DFT results

Si: the Si(001) surface with 1 P and 1 H added, and 3 Si removed, structure ff92e6
functional: DFT (r2SCAN)
net change in energy since the start: -2.98 eV